DFT results

Calculations on Ru2Co3Rh (space group Pmm2) with r2SCAN yield a reflectance R at λ = 589 nm of 69.25 %, a n(589 nm) of 3.602, an extinction coefficient κ (λ = 589 nm) of 5.067, a n(193 nm) of 0.967 and an extinction coefficient κ (λ = 193 nm) of 2.140.
With MS-B86bl, we obtain for Cu1 Mg1 S1 Te1 (space group P4/mmm) (P = 4.5 GPa) (remark: doubtful) a reflectance R at λ = 589 nm of 15.59 %.
With PBEsol, we obtain for As7 Ga5 In3 Sb1 (space group Pm) a reflectance R at λ = 589 nm of 41.60 %, a n(589 nm) of 4.044, a n(193 nm) of 0.960 and an extinction coefficient κ (λ = 193 nm) of 2.430.
Calculations on Ti2TaMoS8 (space group Pmm2) with rev-vdW-DF2 yield a reflectance R at λ = 589 nm of 32.18 %, a n(589 nm) of 3.355, a n(193 nm) of 1.558 and an extinction coefficient κ (λ = 193 nm) of 1.970.
With optPBE-vdW, we obtain for Ge1 Pd1 S1 (space group Pca21) a reflectance R at λ = 589 nm of 56.15 %, a n(589 nm) of 4.400, an extinction coefficient κ (λ = 589 nm) of 3.313, a n(193 nm) of 1.376 and an extinction coefficient κ (λ = 193 nm) of 1.563.
With r2SCAN, we obtain for Al2 Cu1 Mo1 (space group P4/mmm) a reflectance R at λ = 589 nm of 46.07 %, a n(589 nm) of 3.176, an extinction coefficient κ (λ = 589 nm) of 2.473, a n(193 nm) of 2.201 and an extinction coefficient κ (λ = 193 nm) of 2.616.
Calculations on Cl3 Ge1 (space group R-3) (P = 1 GPa) with PBEsol0 (remark: doubtful: the result may owe much to the strain of another method's geometry) yield a reflectance R at λ = 589 nm of 8.004 %, a n(589 nm) of 1.789, a n(193 nm) of 1.939 and an extinction coefficient κ (λ = 193 nm) of 0.288.
With SCAN, we obtain for Ge2 W1 (space group Pnma) a reflectance R at λ = 589 nm of 46.70 %, a n(589 nm) of 5.023, an extinction coefficient κ (λ = 589 nm) of 1.192, a n(193 nm) of 2.160 and an extinction coefficient κ (λ = 193 nm) of 3.736.
Calculations on 2H-WTe2 (space group P63/mmc) ([11-20] axis strained uniaxially by -0.75%) with MN12-SX yield a reflectance R at λ = 589 nm of 41.34 %, a n(589 nm) of 4.370, an extinction coefficient κ (λ = 589 nm) of 0.981, a n(193 nm) of 1.563 and an extinction coefficient κ (λ = 193 nm) of 2.465.
With r2SCAN, we obtain for As3 N1 Ru2 (space group Pm) a reflectance R at λ = 589 nm of 47.40 %, a n(589 nm) of 4.776, an extinction coefficient κ (λ = 589 nm) of 1.720, a n(193 nm) of 1.737 and an extinction coefficient κ (λ = 193 nm) of 2.729.
Calculations on Ba3Sc2O7 (space group I4/mmm) with PBEsol yield a reflectance R at λ = 589 nm of 1.964 %, a n(589 nm) of 1.234, an extinction coefficient κ (λ = 589 nm) of 0.210, a n(193 nm) of 2.334 and an extinction coefficient κ (λ = 193 nm) of 1.147.
Calculations on Mg3YTe4 (space group Cmmm) (+3% biaxial strain in the (001) plane) with optPBE-vdW yield a reflectance R at λ = 589 nm of 26.88 %, a n(589 nm) of 3.128, an extinction coefficient κ (λ = 589 nm) of 0.270, a n(193 nm) of 1.191 and an extinction coefficient κ (λ = 193 nm) of 1.999.
With r2SCAN, we obtain for Ca1 Co1 Ni1 Si2 (space group P42/mmc) a reflectance R at λ = 589 nm of 47.52 %, a n(589 nm) of 2.211, an extinction coefficient κ (λ = 589 nm) of 2.558, a n(193 nm) of 1.814 and an extinction coefficient κ (λ = 193 nm) of 1.629.
With SCAN0, we obtain for C1 Se1 (space group Pnma) (P = 0.5 GPa) (remark: doubtful: the result may owe much to the strain of another method's geometry) a reflectance R at λ = 589 nm of 11.97 %, a n(589 nm) of 2.058, a n(193 nm) of 2.760 and an extinction coefficient κ (λ = 193 nm) of 1.075.
Calculations on C1 Ti2 Zr1 (space group Cmmm) with r2SCAN yield a reflectance R at λ = 589 nm of 53.88 %, a n(589 nm) of 2.650, an extinction coefficient κ (λ = 589 nm) of 3.108, a n(193 nm) of 1.408 and an extinction coefficient κ (λ = 193 nm) of 2.101.
With PBEsol, we obtain for TiCoGe (space group P-62m) a reflectance R at λ = 589 nm of 55.89 %, a n(589 nm) of 3.547, a n(193 nm) of 1.810 and an extinction coefficient κ (λ = 193 nm) of 1.966.